{"compound": "W at the Σ5 (310)[001] symmetric tilt grain boundary in fcc Ir", "system": "sitting substitutionally on Ir positions, solute excess counted as 4.28 solute atoms per nm²", "method": "r2SCAN meta-GGA", "smallest distance between an tungsten atom and any iridium atom [angstrom]": 2.62, "Bader charge on the tungsten solute [e]": 1.40, "expansion normal to the boundary relative to the clean boundary [angstrom]": 0.02}